1. amorphous ternary oxide containing indium and zinc in a mole ratio of 1 to 1, Zn atom (neighbours O at 1.93, 1.96, 2.05 and 2.06 Å; H at 1.87 Å; nearest metal Zn at 2.77 Å; 1.87 Å from the defect) at interstitial H (charge 0; as H on metal; nearest metals Zn at 1.6 Å, Zn at 1.9 Å, In at 2.4 Å, Zn at 3.1 Å and Zn at 3.2 Å): r²SCAN (remark: a learned potential made the glass; the structure isn't a minimum in HSE06; the isotropic part lacks core polarization; this form is never the stable one in HSE06) isotropic ⁶⁷Zn hyperfine coupling -27.9 MHz, principal ⁶⁷Zn hyperfine value (smallest in size) -19.2 MHz, principal ⁶⁷Zn hyperfine value (middle in size) -27.7 MHz, principal ⁶⁷Zn hyperfine value (largest in size) -36.8 MHz
2. Al (Fm-3m), in shear on (110) along [1-10], other stresses relaxed: r²SCAN (remark: past the first instability in r2SCAN) stiffness of the softest long-wavelength acoustic wave (at 20% shear strain) 2.5 GPa
3. gallium arsenide (GaAs), silicon replacing gallium (Si<sub>Ga</sub>), in its lowest form at each charge: r²SCAN relaxation volume (charge +1, Fermi level at the valence band top) -1.8 Å³, relaxation volume (charge +1, Fermi level at the conduction band bottom) 16.0 Å³, slope of the formation energy with tensile biaxial strain in the (001) plane (charge +1, Fermi level at the valence band top) 9 meV/%, slope of the formation energy with tensile strain under uniaxial stress along [110] (charge +1, Fermi level at the valence band top) 4 meV/%
4. Al(CH<sub>3</sub>CH(CH<sub>2</sub>)CH<sub>3</sub>)2I/γ-TiAl(110) (Al-terminated): rev-vdW-DF2 (remark: this method missed its lab check on binding energies; some starts fell apart, so it may be short-lived) harmonic free energy of adsorption at 10 Pa (200 °C) -0.05 eV, harmonic free energy of adsorption at 10 Pa (300 °C) 0.25 eV, harmonic free energy of adsorption at 10 Pa (400 °C) 0.55 eV